Calculated properties

According to N12, YRhSb in F4̄3m has a wavenumber of the lowest-lying optical phonon at the Brillouin zone centre (negative if imaginary) of 122.6 cm-1.